ωB97X-D3(BJ) predicts that the gas-phase protonolysis TS for RhF6 + HCl → RhClF5 + HF (quartet path, step 2 of 2) has a magnitude of the imaginary vibrational frequency of 117 1/cm, a Hirshfeld fragment charge (first reactant) of -0.24 e and an integrated spin density on the atoms of reactant 1 of 2.07.
HSE06//r2SCAN+rVV10 gives an isolated Au atom adsorbed on 1L-MoS2 at +1.5% biaxial strain (remark: the same calculation in r2SCAN+rVV10 missed its lab check on barriers) a ΔE_hop, easy direction of 0.072 eV.
ωB97X-D3(BJ) gives the transition state of the gas-phase reaction Mo(cyclo[CH2CHCHCHCHCHCH])(CO)2 + Si(OH)(OSiH3)3 → MoH(OSi(OSiH3)3)(cyclo[CH2CHCHCHCHCHCH])(CO)2 (singlet path; second reactant: a molecular model of a lone silanol; surface modeled: silica) a magnitude of the imaginary vibrational frequency of 1168 1/cm, a C···H separation in the additional bonding contact between the reactants of 1.73 angstrom, an order of the additional carbon-hydrogen bond between the two reacting species from Mayer analysis of 0.16 and a Hirshfeld fragment charge (first reactant) of 0.26 e.
ωB97M-V//ωB97X-D3(BJ) gives the gas-phase addition WO2Cl2 + SiCl(CH3)3 → WO(Si(CH3)3(O))Cl3 an Eckart κ(T) for the highest transition state at T = 100 °C of 1, an Eckart κ(T) for the highest transition state at T = 200 °C of 1, an Eckart κ(T) for the highest transition state at T = 300 °C of 1 and an Eckart κ(T) for the highest transition state at T = 400 °C of 1.
r2SCAN meta-GGA predicts that Si3Ge (space group P-4m2) in which Ga replaces 0.694% of the Si atoms (2.5×10²⁰ cm⁻³) (ordered alloy host, neutral dopants in a periodic supercell, site with 2 Si and 2 Ge neighbors, lattice fixed at undoped r2SCAN values, C_2v site, without spin-orbit coupling) (remark: the same calculation in HSE06 missed its lab check; another form is close in energy, and other methods may prefer it) has a computed doping-induced band gap change between the host-like band edges of -0.041 eV.
PBEsol on HSE06 geometries predicts that a pair made of substitutional Mg on the B site and a vacancy on the N sublattice in h-BN (at the measured lattice, charge +1, spin 1/2, about Cs symmetry, nucleus: N with 2 B at 1.42 Å and 1 Mg at 1.98 Å, with the most spin, mean of 2 alike) has an isotropic hyperfine parameter A_iso of ¹⁴N of 32.9 MHz, a ¹⁴N anisotropic hyperfine constant b (A∥ = a + 2b) of 18.1 MHz, a ¹⁴N nuclear quadrupole coupling constant of 1.85 MHz and a ∫(ρ↑ − ρ↓) dV over the atom's Voronoi cell of 0.358 electrons.
BEEF-vdW on rev-vdW-DF2 geometries predicts that an ordered monolayer of the phosphonic acid C8H19O3P (R-PO(OH)2 → RPO3H* + ½ H2, R = octyl) on bare ZrN(100) surface (3.82 molecules per square nanometre, with 2 in the computational cell) (remark: not checked against measurements) has a ΔE_rxn per molecule (vs uncoated surface + gas, negative if favourable) of -3.98 eV and a work function Φ of the uncoated substrate of 2.70 eV.
TASK gives near-interfacial aluminum vacancy in the Al2O3/Al0.25Ga0.75N(0001) system (6.0 Å into Al0.25Ga0.75N from interface 1, Ga-polarity (0001) face of Al0.25Ga0.75N touching Al2O3, 4 bonds to N) (remark: one site in one model; the same calculation in HSE06 missed its lab check) an ε(0/-1) − E_VBM, Al0.25Ga0.75N of 1.07 eV, an ε(-1/-2) − E_VBM, Al0.25Ga0.75N of 1.53 eV and an ε(-2/-3) − E_VBM, Al0.25Ga0.75N of 1.98 eV.